First-principles data

compound & symmetry & system & functional & remark & result & measured \\
\hline
Cs4Hg2AsSb & Amm2 & - & TASK & doubtful: so small a gap may close between the k-points & calculated bandgap energy 0.10 eV & - \\
Fe4NiPd2Rh & No. 123 & - & MACE-MPA-0 (machine-learned potential) & - & E_form -0.02 eV per atom & - \\
CaF6LuNa & No. 143 & - & DFT-r2SCAN & - & electron effective mass m* 0.55 m_e & - \\
Al4AsGaN4 & No. 119 & -1.5% strain applied along the [001] axis & r2SCAN+rVV10 & - & electronic density of states near the Fermi level (within about 0.2 eV) 0.098 states/eV per atom; strain energy 1.146 meV/atom; stress along the uniaxial loading direction (positive for tension) -1.919 GPa & - \\
Cs2F6LiRh & No. 225 & - & SG4 & - & V/N 15.6 A^3/atom & - \\
O5RaSr4 & No. 12 & - & PET-MAD-S 1.6 (machine-learned potential) & without LO-TO splitting & maximum zone-center phonon frequency (no LO-TO splitting) 395 cm^-1 & - \\
ordered In0.4Ga0.6As0.6Sb0.4 & No. 160 & +0.75% strain applied along the [0001] axis & DFT-r2SCAN & - & lattice parameter a 4.258 angstrom; cell parameter along the c axis 52.87 angstrom; calculated density 5.443 g/cm3; mean NN distance 2.567 angstrom; d_min(Sb–first shell) 2.633 angstrom; longest Sb bond length in the first coordination shell 2.815 angstrom & - \\
GePb4S2Se3 & No. 166 & -1.5% biaxial strain parallel to (11-20) & DFT-PBEsol & - & strain energy 4.212 meV/atom; average in-plane stress (tensile positive) -1.776 GPa & - \\
Ir2Pd3RuSi3 & No. 8 & - & DFT-PBEsol & - & electronic density of states near the Fermi level (within about 0.4 eV) 0.680 states/eV per atom; energy relative to the Amm2 ordering 0.981 meV/atom & - \\
LaNbO4 (lanthanum niobate) & No. 141 & lattice fixed to that of LuNbO4 & WC & - & electron effective mass m* 1.01 m_e & - \\
BiSbSeTe2 & No. 5 & pressurized to 3 GPa & B3LYP & - & calculated bandgap energy 0.00 eV & - \\
KYbSe2 & P63/mmc & - & LAK & 4f levels left out & calculated bandgap energy 2.63 eV & - \\
Ca2O3Ta & No. 71 & pressurized to 8 GPa & revTPSS & - & electronic density of states near the Fermi level (within about 0.2 eV) 0.367 states/eV per atom & - \\
Hf2NiSi3 & Fmmm & - & vdW-DF2 & - & E_form -0.35 eV per atom & - \\
In2Pu & No. 65 & - & PET-OMat-S (machine-learned potential) & not the ground state & Hill-averaged shear modulus GH 24.47 GPa; E_Hill 62.49 GPa; highest Γ-point phonon frequency of the simulation cell 141.2 cm^-1; VRH Poisson's ratio 0.277; vL (polycrystal) 2.782 km/s; polycrystalline transverse sound velocity 1.545 km/s & - \\
Fe5GeV4 & No. 123 & - & DFT-PBEsol & doubtful: two programs disagree under PBEsol & refractive index at 589 nm 4.693; absorption index k at 589 nm 4.203; refractive index at 193 nm 1.252; absorption index k at 193 nm 2.387 & - \\
CuHfSi2 & No. 129 & - & DFT-PBEsol & - & V/N 14.8 A^3/atom & - \\
Al4Co2Cu3 & No. 47 & - & DFT-PBEsol & - & E_form 0.19 eV per atom & - \\
alpha-CO & P213 & - & HSE06+D3 & - & lattice parameter a 5.606 angstrom; calculated density 1.056 g/cm3; mean NN distance 1.131 angstrom & a = 5.641 Å (cubic), density 1.028 g/cm³ (α, 21 K) \\
V2GaSi & P63/mmc & - & DFT-r2SCAN & - & bulk modulus B0 134 GPa & - \\
MnS2 (manganese disulfide) & No. 166 & lattice fixed to that of TiS2 & rVV10 & - & maximum spin magnetic moment on a single atom 2.927 μ_B & unstrained MnS2 (Pa-3): ordered moment 5 μB (for Mn, 4.2 K) \\
ordered AlP0.625Sb0.375 & No. 38 & - & DFT-PBEsol & - & bulk modulus B0 72 GPa & - \\
Cu3V & No. 221 & - & SOGGA & - & calculated bandgap energy 0.00 eV & - \\
Mg2BeZn2Te5 & I-4m2 & -2.4% uniaxial strain along [110], other dimensions held & DFT-r2SCAN & - & strain energy 3.527 meV/atom; stress along the uniaxial loading direction (positive for tension) -1.548 GPa & - \\